Simulation summary

Task: estimate the DFT (PBEsol) result for K2MoCl6 (potassium hexachloromolybdate(IV)) (Fm-3m, #225) ((111) plane strained biaxially by +2.25%).
Answer: total magnetic moment per atom 0.22 μ_B/atom

Task: estimate the DFT (PBEsol) result for CoAg (P-6m2, #187) ((11-20) plane strained biaxially by -3%).
Answer: total magnetic moment per atom 0.84 μ_B/atom